Calculated properties

Q: What does r²SCAN give for the (111) surface of TiGa3 in Pm-3m (6.8 Å film)?
A: The surface energy σ is 0.67 J/m^2.

Q: What does PET-OMAD-S (machine-learned potential) give for the (110) surface of CoNi2Al3 in P4/mmm (8.0 Å film)?
A: The surface energy σ is 1.88 J/m^2.